Formula	Case	Functional	Remark	Result
CH₂C(O)CHC(CH)O* → CH₂CCHC(CH)O* + O* on Al/Ru-terminated RuAl(110)	-	harmonic transition-state theory on optB88-vdW//rev-vdW-DF2	the same calculation in rev-vdW-DF2 missed its lab check on barriers	lg(k_fwd/s⁻¹) at 200 °C 4.3; lg(k_fwd/s⁻¹) at 300 °C 5.8; lg(k_fwd/s⁻¹) at 400 °C 6.9; log10 of the backward rate constant in site⁻¹ s⁻¹ at 300 °C and unit coverages 1.8
reaction O2* → 2 O* on Ru(10-15) precovered with 2.2 tmm per nm²	1.35 nm² cell, tmm: trimethylenemethane	harmonic transition-state theory on optB88-vdW//rev-vdW-DF2	the same calculation in rev-vdW-DF2 missed its lab check on clean surfaces' barriers; the layer rearranges into a lower form than its reference; an adsorbed state may be short-lived; it may split as it lands; counts from the reactant's rearranged layer; the search may have missed a lower arrangement of the layer; no saddle was found on the path	lg(k_fwd/s⁻¹) at 200 °C 13.0; lg(k_fwd/s⁻¹) at 300 °C 13.0; lg(k_fwd/s⁻¹) at 400 °C 13.1
the reaction Al(N(CH3)2)2* + CuCl* → Al(N(CH3)2)2Cl* + Cu* on Al/Cu-terminated η2-CuAl(001) (axes b < c < a)	-	harmonic transition-state theory on rev-vdW-DF2	this method missed its lab check on barriers	log10 of the forward reaction rate per site in s⁻¹ at unit coverages and 200 °C 1.7; log10 of the forward reaction rate per site in s⁻¹ at unit coverages and 300 °C 3.6; log10 of the forward reaction rate per site in s⁻¹ at unit coverages and 400 °C 5.0; log10 of the backward rate constant in site⁻¹ s⁻¹ at 300 °C and unit coverages 4.4
dissociation of adsorbed HCHO into adsorbed CH₂ and O on O-precovered Mo(110) (10.7 O atoms per nm²)	surface cell area 1.12 nm²	harmonic transition-state theory on RPBE//rev-vdW-DF2	the layer has a lower arrangement that the search missed	lg(k_fwd/s⁻¹) at 200 °C 3.4; lg(k_fwd/s⁻¹) at 300 °C 5.1; lg(k_fwd/s⁻¹) at 400 °C 6.3
CH₃CH₂I(ads) → CH₂CH₂I(ads) + H(ads) on Ir(111) at a PF₃ precoverage of 2.9 nm⁻²	surface cell area 1.03 nm²	harmonic transition-state theory on RPBE//rev-vdW-DF2	-	lg(k_fwd/s⁻¹) at 200 °C -4.8; lg(k_fwd/s⁻¹) at 300 °C -1.9; lg(k_fwd/s⁻¹) at 400 °C 0.2; log10 of the backward rate constant in site⁻¹ s⁻¹ at 300 °C and unit coverages 4.6
AlCl₃(ad) → AlCl₂(ad) + Cl(ad) on Al/Co-terminated CoAl(110) precovered with 14.3 × 10¹⁴ Al atoms/cm²	surface cell area 0.91 nm²	harmonic transition-state theory on RPBE//rev-vdW-DF2	may be too fast, as any rise to the separated fragments isn't counted	lg(k_fwd/s⁻¹) at 200 °C 11.4; lg(k_fwd/s⁻¹) at 300 °C 11.7; lg(k_fwd/s⁻¹) at 400 °C 11.8; log10 of the reactive sticking probability at 300 °C 0.0
the reaction Ni(CH3C(O)CHC(CH2)O)* → Ni* + CH3C(O)CHC(CH2)O* on Ni/Si-terminated NiSi(010) (axes b < a < c)	-	harmonic transition-state theory on r2SCAN+rVV10//rev-vdW-DF2	the same calculation in rev-vdW-DF2 missed its lab check on barriers	lg(k_fwd/s⁻¹) at 200 °C 10.6; lg(k_fwd/s⁻¹) at 300 °C 11.2; lg(k_fwd/s⁻¹) at 400 °C 11.6; log10 of the backward rate constant in site⁻¹ s⁻¹ at 300 °C and unit coverages 3.4
reaction Al(CH3CH(CH2)CH3)I* → AlI* + CH3CH(CH2)CH3* on Al/Cu-terminated θ-CuAl2(101)	-	harmonic transition-state theory on r2SCAN+rVV10//rev-vdW-DF2	the same calculation in rev-vdW-DF2 missed its lab check on barriers	lg(k_fwd/s⁻¹) at 200 °C 4.8; lg(k_fwd/s⁻¹) at 300 °C 6.2; lg(k_fwd/s⁻¹) at 400 °C 7.1; log10 of the backward rate constant in site⁻¹ s⁻¹ at 300 °C and unit coverages 6.6
cyclo[C(CH₂CH₃)CH(O)CHCHCH]_ad + O_ad → cyclo[C(CHCH₃)CH(O)CHCHCH]_ad + OH_ad on the (100) surface of Rh	-	harmonic transition-state theory on RPBE//rev-vdW-DF2	-	log10 of the forward reaction rate per site in s⁻¹ at unit coverages and 200 °C 4.4; log10 of the forward reaction rate per site in s⁻¹ at unit coverages and 300 °C 5.8; log10 of the forward reaction rate per site in s⁻¹ at unit coverages and 400 °C 6.8; log10 of the backward rate constant in site⁻¹ s⁻¹ at 300 °C and unit coverages 4.1
ligand-dissociation step Pt(cyclo[C(CH₂)CHCHCHCH])* ⟶ Pt* + cyclo[C(CH₂)CHCHCHCH]* at the Pt(111) surface	-	harmonic transition-state theory on RPBE//rev-vdW-DF2	an adsorbate's ring lies on the surface, and has nearly left its metal	lg(k_fwd/s⁻¹) at 200 °C 6.7; lg(k_fwd/s⁻¹) at 300 °C 7.7; lg(k_fwd/s⁻¹) at 400 °C 8.4
Ni(tmeda)Cl₂* + Al(C₂H₅)₂* → Ni(tmeda)Cl* + Al(C₂H₅)₂Cl* on the Al-terminated Ni₂Al₃(10-11) surface	tmeda: tetramethylethylenediamine	harmonic transition-state theory on r2SCAN+rVV10//rev-vdW-DF2	the same calculation in rev-vdW-DF2 missed its lab check on barriers	log10 of the forward reaction rate per site in s⁻¹ at unit coverages and 200 °C 4.4; log10 of the forward reaction rate per site in s⁻¹ at unit coverages and 300 °C 5.8; log10 of the forward reaction rate per site in s⁻¹ at unit coverages and 400 °C 6.7; log10 of the backward rate constant in site⁻¹ s⁻¹ at 300 °C and unit coverages 2.5
reaction Ti(N(CH3)2)2Cl2* → Ti(CH3NCH2)(N(CH3)2)Cl2* + H* on Si-terminated C54-TiSi2(111) precovered with 17.6 Ti per nm²	surface cell area 1.36 nm²	harmonic transition-state theory on RPBE//rev-vdW-DF2	the program warned about an electronic state; an adsorbed state may be short-lived; it may split as it lands; may be too fast, as any rise to the separated fragments isn't counted	lg(k_fwd/s⁻¹) at 200 °C 6.5; lg(k_fwd/s⁻¹) at 300 °C 7.7; lg(k_fwd/s⁻¹) at 400 °C 8.5
I loss from adsorbed cyclo[CH(SiI₂)CHCHCHCH] to give adsorbed cyclo[CH(SiI)CHCHCHCH] and adsorbed I on Sc/Si-terminated ScSi(010) (axes ordered c < a < b)	-	harmonic transition-state theory on r2SCAN+rVV10//rev-vdW-DF2	the same calculation in rev-vdW-DF2 missed its lab check on barriers; only an estimate, as no saddle converged	lg(k_fwd/s⁻¹) at 200 °C 11.3; lg(k_fwd/s⁻¹) at 300 °C 11.6; lg(k_fwd/s⁻¹) at 400 °C 11.8; log10 of the backward rate constant in site⁻¹ s⁻¹ at 300 °C and unit coverages 3.7
the reaction Ta((CH3)3CN)(N(CH3)2)2(NH2)* → Ta((CH3)3CN)(N(CH3)2)2* + NH2* on N-terminated ε-TaN(10-11)	-	harmonic transition-state theory on rev-vdW-DF2	this method missed its lab check on barriers; the barrier may be far too high, as the path may not begin at the reactant's lowest pose	lg(k_fwd/s⁻¹) at 200 °C 4.7; lg(k_fwd/s⁻¹) at 300 °C 6.3; lg(k_fwd/s⁻¹) at 400 °C 7.4; log10 of the backward rate constant in site⁻¹ s⁻¹ at 300 °C and unit coverages -4.8
HfNI₂* → HfNI* + I* on Hf/N-terminated HfN(100)	-	harmonic transition-state theory on rev-vdW-DF2	this method missed its lab check on barriers	lg(k_fwd/s⁻¹) at 200 °C 5.0; lg(k_fwd/s⁻¹) at 300 °C 6.4; lg(k_fwd/s⁻¹) at 400 °C 7.3; log10 of the backward rate constant in site⁻¹ s⁻¹ at 300 °C and unit coverages 9.4
reaction Pt(CH3)3(Cp)* → Pt(CH3)2(Cp)* + CH3* on Si-terminated PtSi(011) (axes b < a < c) precovered with 5.7 Cl per nm²	surface cell area 1.58 nm²	harmonic transition-state theory on RPBE//rev-vdW-DF2	the surface itself rearranges; may be too fast, as any rise to the separated fragments isn't counted; the reactant is unbound in this method, so this means little	lg(k_fwd/s⁻¹) at 200 °C -6.1; lg(k_fwd/s⁻¹) at 300 °C -3.1; lg(k_fwd/s⁻¹) at 400 °C -0.9